Simulation summary

BiScO4 in #65 by DFT (r2SCAN) => position of the strongest infrared absorption band 360 cm^-1, intensity of the strongest infrared line 2083 km/mol, total IR intensity 6086 km/mol, ωLO,max 709 cm^-1
sulvanite-type Cu3TaS4 in P-43m by DFT (r2SCAN) => position of the strongest infrared absorption band 413 cm^-1, intensity of the strongest infrared line 409 km/mol, total IR intensity 436 km/mol, ωLO,max 422 cm^-1
BaSbAsO6 in #149 by DFT (r2SCAN) => position of the strongest infrared absorption band 513 cm^-1, intensity of the strongest infrared line 2150 km/mol, total IR intensity 5647 km/mol, ωLO,max 721 cm^-1
Mn3TeO6 in #148 by r²SCAN+U and HSE06 => position of the strongest infrared absorption band 383 cm^-1, intensity of the strongest infrared line 1662 km/mol, total IR intensity 6165 km/mol, ωLO,max 725 cm^-1
La2AgInS5 in #36 by DFT (r2SCAN) => position of the strongest infrared absorption band 172 cm^-1, intensity of the strongest infrared line 801 km/mol, total IR intensity 4368 km/mol, ωLO,max 342 cm^-1
Rb2O2 in #71 by DFT (r2SCAN) => position of the strongest infrared absorption band 206 cm^-1, intensity of the strongest infrared line 218 km/mol, total IR intensity 606 km/mol, ωLO,max 302 cm^-1
Ba3Sc2WO9 in #164 by DFT (r2SCAN) => position of the strongest infrared absorption band 228 cm^-1, intensity of the strongest infrared line 3873 km/mol, total IR intensity 18978 km/mol, ωLO,max 772 cm^-1
ZnMnF4 in #30 by r²SCAN+U and HSE06 => position of the strongest infrared absorption band 331 cm^-1, intensity of the strongest infrared line 294 km/mol, total IR intensity 1430 km/mol, ωLO,max 513 cm^-1
KCuO2 in #63 by DFT (r2SCAN) => position of the strongest infrared absorption band 621 cm^-1, intensity of the strongest infrared line 1141 km/mol, total IR intensity 1479 km/mol, ωLO,max 727 cm^-1
BaZn2(PO4)2 in P21/c by DFT (r2SCAN) => position of the strongest infrared absorption band 1001 cm^-1, intensity of the strongest infrared line 1434 km/mol, total IR intensity 7707 km/mol, ωLO,max 1151 cm^-1
2H-SnS2 by r²SCAN+rVV10 and r²SCAN => position of the strongest infrared absorption band 208 cm^-1, intensity of the strongest infrared line 1121 km/mol, total IR intensity 1196 km/mol, ωLO,max 359 cm^-1
RbVCl3 in #194 by r²SCAN+U+rVV10 and HSE06 => position of the strongest infrared absorption band 258 cm^-1, intensity of the strongest infrared line 176 km/mol, total IR intensity 453 km/mol, ωLO,max 331 cm^-1